DFT results

According to transition-state theory on optB88-vdW//r2SCAN+rVV10, the reaction [C4H9O3P]H* + MoOCl4 → [C4H9O3P]MoOCl3* + HCl at a full inhibitor layer of butylphosphonic acid (bound by BuPO3H2 + OH* → PC4H10O3* + H2O; 3.4 per nm²) on amorphous SiO₂ with 4.1 OH/nm² (1.45 nm² supercell, gas pressure 10 Pa) (remark: not checked against measurements; a chelated product may be lower; an unconfirmed saddle; one patch of a glass that a learned potential made; the slab has a lower form; with estimated vibrations) has a log10 of the net rate per site in s⁻¹, ignoring competing reactions (250 °C) of -0.3, a log10 of the net rate per site in s⁻¹, ignoring competing reactions (400 °C) of -0.3 and a log10 of the net rate per site in s⁻¹, ignoring competing reactions (550 °C) of -0.2.